4H-SiC (space group #186), defect pair of P replacing Si and P replacing C (P$_{\mathrm{Si}}$–P$_{\mathrm{C}}$), 4H polytype, charge +1, spin 1/2, on the hexagonal site of C and the quasi-cubic site of Si, about Cs symmetry, nucleus: C with 1 P at 1.80 Å and 3 Si at 1.90 to 1.91 Å, 1.8 Å from the atom with the most spin | hybrid DFT (HSE06) (remark: this charge is never the stable one) | isotropic ¹³C hyperfine coupling a 63.7 MHz | axial ¹³C hyperfine coupling b (A∥ = a + 2b) 1.29 MHz | net spin on the atom (in its Voronoi cell) 0.035 electrons | net s spin on the atom (in its PAW sphere) 0.008 electrons | net p spin on the atom (in its PAW sphere) 0.003 electrons